{"formula": "freestanding ZrO2 membrane with (010) faces and 6 cation layers, derived from the polar oIII polymorph (Pca2_1)", "case": "c-axis polarization, 1 H2O added to each side of the slab, in-plane cell area 27 Å²", "xc": "r²SCAN+rVV10", "remark": "not checked against measurements", "effective coordination number in cation layer 1 (counted from the surface, mean of both faces)": 6.0, "effective coordination number in cation layer 2 (counted from the surface, mean of both faces)": 6.8, "effective coordination number in cation layer 3 (counted from the surface, mean of both faces)": 6.8}
{"formula": "a free-standing (010) film of 5 cation layers cut from non-polar orthorhombic (Pbcn) HfO2", "case": "indexed on a 4.9 × 5.7 × 5.2 Å cell, bare", "xc": "r²SCAN+rVV10", "remark": "not checked against measurements", "effective coordination number in cation layer 1 (counted from the surface, mean of both faces)": 4.8, "effective coordination number in cation layer 2 (counted from the surface, mean of both faces)": 5.8, "effective coordination number in cation layer 3 (counted from the surface, mean of both faces)": 5.9}
{"formula": "unsupported 2-cation-layer Hf0.5Zr0.5O2 (100) slab cleaved from the centrosymmetric orthorhombic Pbcn phase", "case": "indices in the a, b, c = 4.9, 5.7, 5.2 Å setting, Hf/Zr alternating plane by plane, adsorbate-free", "xc": "r²SCAN+rVV10", "remark": "not checked against measurements; the film left that phase as it relaxed, and what it became depends on the search", "effective coordination number in cation layer 1 (counted from the surface, mean of both faces)": 5.0}
{"formula": "a free-standing (001) film of 3 cation layers cut from brookite (Pbca) TiO2", "case": "indexed on a 9.2 × 5.4 × 5.1 Å cell, bare", "xc": "r²SCAN+rVV10", "remark": "not checked against measurements; it may have no barrier to the lower form; only metastable", "effective coordination number in cation layer 1 (counted from the surface, mean of both faces)": 4.3, "effective coordination number in cation layer 2 (counted from the surface, mean of both faces)": 5.9}
{"formula": "(11-20)-cut slab of B4 (wurtzite, P63mc) AlN with 10 cationic layers and vacuum on both sides", "case": "H2O coverage of 4 per 27 Å² on each side", "xc": "r²SCAN+rVV10", "remark": "not checked against measurements", "effective coordination number in cation layer 1 (counted from the surface, mean of both faces)": 3.9, "effective coordination number in cation layer 2 (counted from the surface, mean of both faces)": 4.0, "effective coordination number in cation layer 3 (counted from the surface, mean of both faces)": 4.0, "effective coordination number in cation layer 4 (counted from the surface, mean of both faces)": 4.0, "effective coordination number in cation layer 5 (counted from the surface, mean of both faces)": 4.0}
{"formula": "unsupported monoclinic θ-Al2O3(-201) film (C2/m, 6 cation layers)", "case": "bare slab, Miller indices for a 11.8 × 2.9 × 5.6 Å cell", "xc": "r²SCAN+rVV10", "remark": "not checked against measurements", "effective coordination number in cation layer 1 (counted from the surface, mean of both faces)": 4.5, "effective coordination number in cation layer 2 (counted from the surface, mean of both faces)": 4.7, "effective coordination number in cation layer 3 (counted from the surface, mean of both faces)": 4.9}
{"formula": "(0001)-cut slab of B4 (wurtzite, P63mc) GaN with 3 cationic layers and vacuum on both sides", "case": "2×2 surface unit cell (35 Å²) with 3 each of OH⁻ and H⁺ adsorbed on the positive and negative sides, respectively", "xc": "r²SCAN+rVV10", "remark": "not checked against measurements", "effective coordination number in cation layer 1 (counted from the polarization's positive face)": 3.9, "effective coordination number in cation layer 2 (counted from the polarization's positive face)": 4.0, "effective coordination number in cation layer 3 (counted from the polarization's positive face)": 4.0}
{"formula": "a free-standing (0001) film of 8 cation layers cut from layered hexagonal (P63/mmc) ZnO", "case": "indexed on a 3.4 × 3.4 × 4.4 Å cell, bare", "xc": "r²SCAN+rVV10", "remark": "not checked against measurements", "effective coordination number in cation layer 1 (counted from the surface, mean of both faces)": 3.7, "effective coordination number in cation layer 2 (counted from the surface, mean of both faces)": 4.4, "effective coordination number in cation layer 3 (counted from the surface, mean of both faces)": 4.4, "effective coordination number in cation layer 4 (counted from the surface, mean of both faces)": 4.4}
{"formula": "free-standing SnO2(110) thin film (rutile, P42/mnm, 4 cation layers)", "case": "clean surface", "xc": "r²SCAN+rVV10", "remark": "not checked against measurements", "effective coordination number in cation layer 1 (counted from the surface, mean of both faces)": 5.3, "effective coordination number in cation layer 2 (counted from the surface, mean of both faces)": 6.0}
{"formula": "free-standing α-Ga2O3(01-12) thin film (corundum, R-3c, 8 cation layers)", "case": "indices for (a, b, c) = (5.0, 5.0, 13.4) Å, 1 HF(ads) per 27 Å² on each side", "xc": "r²SCAN+rVV10", "remark": "not checked against measurements", "effective coordination number in cation layer 1 (counted from the surface, mean of both faces)": 5.0, "effective coordination number in cation layer 2 (counted from the surface, mean of both faces)": 5.6, "effective coordination number in cation layer 3 (counted from the surface, mean of both faces)": 5.7, "effective coordination number in cation layer 4 (counted from the surface, mean of both faces)": 5.7}